First-principles data

- K₄RhO₅ (I4, No. 79), Pd on the Rh site (Pd_Rh), sublattice concentration 1/4: HSE06 (remark: doubtful: two programs disagree under PBEsol) total spin moment per cell 11 Bohr magnetons
- ordered LaAgSi₀.₅Sn₀.₅ (P3m1, No. 156), (112̄0) facet, 4.6 Å thin film: PBEsol surface energy σ 1.10 J/m²
- HgGeF6 (R-3), In substituting for Hg, 1 in 4: optB88-vdW (remark: doubtful) total spin moment per cell 0.001 Bohr magnetons, maximum site-projected spin moment 0.000 Bohr magnetons
- Ba2TiRuO6 (P4/mmm): r2SCAN lattice parameter along the a axis 3.997 Å, unit cell dimension c 8.018 Å
- Fe₆GaGe (P4/mmm, No. 123): r2SCAN density of states within about 0.4 eV of the Fermi energy 0.461 states/eV per atom, degree of spin polarisation around EF -10.99 %, maximum site-projected spin moment 2.618 Bohr magnetons
- Ti₈Si₂C₃N₃ (P3̄m1, No. 164): LDA (VWN) density of states within about 0.4 eV of the Fermi energy 0.326 states/eV per atom
- ordered Ta₂.₅Nb₁.₅N₃ (C2/m, No. 12): r2SCAN density of states within about 0.4 eV of the Fermi energy 0.327 states/eV per atom, G_Hill 167.5 GPa, Young's modulus E in the Hill approximation 427.6 GPa, maximum zone-centre vibrational frequency of the computational cell 628.0 cm-1, formation energy referenced to the I4/mmm phases of Nb₄N₃ and Ta₄N₃ 9.036 meV atom⁻¹, Voigt-Reuss-Hill Poisson ratio ν_VRH 0.276
- Mn₂Fe₂Co (R3̄m, No. 166): MEAM (force field) volume 11.9 A^3/atom